First-principles data

1. adsorbate-free Ru (0001) facet, surface Ru atom (bonded to 9 Ru, and to N of the adsorbate; level with the adsorbate-free surface's top heavy atom; one of 2 alike) beside the adsorbed product of the step SiMe3(NMe2) → SiMe3* + NMe2*, at a coverage of 0.99/nm²: r2SCAN ΔSCF on r2SCAN+rVV10 geometries (remark: its lab check passed, but had no case like this; the product may have lower forms) Ru 3d5/2 BE (vs. E$_F$, one-point calibration to experiment) 279.79 eV, XPS chemical shift of Ru 3d5/2 from the substrate component -0.21 eV, ΔBE_initial(Ru 3d5/2) vs. substrate peak -0.17 eV, ΔBE_final(Ru 3d5/2) vs. substrate peak -0.04 eV
2. hydroxylated monoclinic HfO$_2$(-111) with 2.3 terminal and 2.3 bridging OH/nm², reaction O-Ta(NMe2)4* + H2O → O-Ta(NMe2)3(OH)* + HNMe2 (co-reactant's ligand exchange; following O-H* + Ta(NMe2)5 → O-Ta(NMe2)4* + HNMe2; the grafted Ta is bonded to one O and one OH of the surface), periodic surface cell, 1.31 nm²: transition-state theory on RPBE//r2SCAN+rVV10 (remark: r2SCAN+rVV10 missed its lab check on barriers; a barrierless path may exist; the barrier may be largely the molecule's release from another site) log10 of the number of barrier crossings per second per free site from the gas at 1 Torr, 200 °C -12.9, log10 of the number of barrier crossings per second per free site from the gas at 1 Torr, 300 °C -10.3, log10 of the number of barrier crossings per second per free site from the gas at 1 Torr, 400 °C -8.4, log10(k/s⁻¹) from the adsorbed state at 100 °C -8.7, log10(k/s⁻¹) from the adsorbed state at 200 °C -4.0, log10(k/s⁻¹) from the adsorbed state at 300 °C -0.9
3. a-TiSi$_2$O$_6$, one Kr atom, lowest-energy site in one cell, centered 3.05 Å from the nearest atom of the pristine glass, shortest contact Kr–O 3.16 Å: r2SCAN on r2SCAN+rVV10 geometries (remark: not checked against measurements; a learned potential made the glass) solution energy E$_{sol}$ (gas-phase reference, negative = bound) 0.00 eV
4. a-Ga-Zn-O (cation ratio Ga:Zn = 1:1), O atom (bonded to 1 Ga and 3 Zn at 1.92 to 2.09 Å), pristine structure from quench run 5: HSE06 on r2SCAN geometries (remark: such values missed their lab check; a learned potential made the glass) ¹⁷O QCC (C_Q) -2.60 MHz
5. HfZrO4 (space group Pc), C on O's site next to La on Hf's site, polar orthorhombic phase, Hf and Zr in alternate (001) planes, charge 0, spin 1/2, on the O site with 2 Hf and 2 Zr at a mean 2.19 Å, about C1 symmetry, nucleus: Hf with 6 O at 2.00 to 2.30 Å and 1 C at 2.17 Å, 2.17 Å from the atom with the most spin: PBEsol on HSE06 geometries (remark: this charge is never the stable one) net unpaired spin inside the atomic Voronoi polyhedron 0.022 electrons
6. hydroxylated β-Ga$_2$O$_3$(010) surface (5.8 terminal OH nm⁻², 5.8 bridging OH nm⁻²), reaction O-SnCl3* + H2O → O-SnCl2(OH)* + HCl (co-reactant's ligand exchange; following O-H* + SnCl4 → O-SnCl3* + HCl; the grafted Sn is bonded to one O and two OH of the surface), periodic surface cell, 1.37 nm²: RPBE//r2SCAN+rVV10 (remark: r2SCAN+rVV10 missed its lab check on barriers; a higher saddle may lie on the way; the barrier may be largely the molecule's release from another site; the saddle covers only part of the step) surface reaction barrier from the adsorbed reactant, E$_{act}$ 0.70 eV, apparent barrier referenced to separated reactants 0.61 eV, ΔE‡_overall, largest rise from any state to a subsequent one, desorption step included 0.70 eV
7. first-order saddle point on the gas-phase protolysis pathway from Rh(NH$_2$)$_2$Cl + NH$_3$ to Rh(NH$_2$)$_3$ + HCl, along the singlet reaction coordinate: ωB97X-D3(BJ) modulus of the imaginary frequency ω‡ 104 cm⁻¹, Hirshfeld charge of the first reactant fragment -0.14 e
8. amorphous In-Ga-Zn oxide (In:Ga:Zn = 2:1:3), Ga atom (neighbours O at 1.81, 1.82, 1.83 and 2.00 Å; nearest metal In at 2.96 Å; 2.51 Å from the defect) at interstitial H (charge +1; as a hydroxyl; nearest metals Zn at 2.3 Å, Ga at 2.5 Å, Ga at 2.6 Å, In at 2.6 Å and In at 2.9 Å): HSE06 on r2SCAN geometries (remark: such values missed their lab check; a learned potential made the glass) nuclear quadrupole coupling constant C_Q of ⁷¹Ga 27.9 MHz, asymmetry parameter of the nuclear quadrupole interaction 0.26